Computed values

We ran DFT (r2SCAN) on trigonal AgCaF6Ga (P-31c) and found that its second-order elastic constant C11 is 108 GPa, its second-order elastic constant C12 is 72.5 GPa, its second-order elastic constant C13 is 36.3 GPa, its second-order elastic constant C33 is 37.6 GPa, its second-order elastic constant C44 is 13.2 GPa and its second-order elastic constant C15 is 4.3 GPa.

We ran r2SCAN+rVV10 on monoclinic ordered Sr0.2Ca0.8Se (C2/m) and found that its second-order elastic constant C44 is 32.1 GPa, its second-order elastic constant C55 is 38.2 GPa, its second-order elastic constant C66 is 46.5 GPa, its second-order elastic constant C15 is -4.2 GPa, its second-order elastic constant C25 is -8.8 GPa and its second-order elastic constant C35 is 12.6 GPa.

When cubic Al3RuSc (Pm-3m) is calculated with DFT (r2SCAN), the second-order elastic constant C11 is 194 GPa, the second-order elastic constant C12 is 98.8 GPa and the second-order elastic constant C44 is 114 GPa.

When MgNi2SbO6 (R3) is calculated with r2SCAN+U, the second-order elastic constant C15 is 37.9 GPa.